Calculated properties

Compound & Space group & System & Method & Remark & Result \\
\hline
Au2B2Ba & I4/mmm, tetragonal & - & MACE-MPA-0 (machine-learned potential) & - & bulk modulus 49 GPa \\
BiTe2 & C2/m & - & PBEsol+D3 & doubtful: it includes the strain energy of another functional's geometry & formation energy -0.06 eV per atom \\
OsSiZr & P-62m, hexagonal & - & SevenNet-l3i5 (machine-learned potential) & - & formation energy -0.84 eV per atom \\
Pb3S3SeSn & Pmmm, orthorhombic & - & HSEsol & - & calculated band gap 0.00 eV \\
Mg5S4Te & I-4m2 & - & SevenNet-0 (machine-learned potential) & - & volume 25.1 Å³ per atom \\
AuCHf2 & R3m, rhombohedral & - & HSE06 hybrid DFT & - & density of states within about 0.2 eV of the Fermi level 0.812 states/eV per atom; mean Fermi velocity 3.106 10⁵ m/s \\
MnCuZn6 & P4/mmm & +2% biaxial strain in the (001) plane, other dimensions held & DFT (PBEsol) & doubtful: it relaxed to a cell whose proportions differ from the given one's by over 8% & lowest optical phonon at the zone centre (negative if imaginary) 102.3 cm⁻¹ \\
aluminium niobate & Pnc2, orthorhombic & - & Hartree-Fock & without LO-TO splitting & highest zone-center phonon 953 cm⁻¹ \\